DFT results

non-crystalline GeSe2, one HCl molecule / rev-vdW-DF2 on r²SCAN+rVV10 geometries (remark: not checked against measurements; a learned potential made the glass; in some cells counted from a lower form of the glass) / solution energy at the lowest site (from the free gas, negative if bound, median over 5 cells) -0.46 eV
amorphous indium gallium zinc oxide with an atomic ratio of In:Ga:Zn = 3:1:1, In atom (bonded to 5 O; to 6 O without the defect; 2.28 Å from the defect) at an O vacancy with one H 2.8 Å away (charge -1; as H on metal; the missing O was bonded to 3 In; the metals nearest to the vacant site are In at 1.6 Å, In at 1.8 Å, In at 2.3 Å, In at 3.2 Å and Ga at 3.6 Å) / HSE06 on r²SCAN geometries (remark: such values missed their lab check, which had only other elements; a learned potential made the glass; it may ionize in a larger cell; metals trap two of the electrons, and in HSE06 such forms are almost never as stable as charge +1) / quadrupole coupling C_Q of ¹¹⁵In -388 MHz